Computed values

elemental ruthenium (P6$_{3}$/mmc), F-H complex (off-center substitutional F at the Ru site, interstitial H), separated by 3.98 Å, 1 host atom adjacent to both, 3 Ru around F, 6 Ru around H, 96-site supercell; r2SCAN; change in relaxation volume upon pair formation: -0.3 Å³; max. displacement of a matrix atom: 0.05 Å; F Bader charge: -0.68 e; minimum F-Ru distance: 2.14 Å; off-center displacement of F: 0.68 Å; H Bader charge: -0.20 e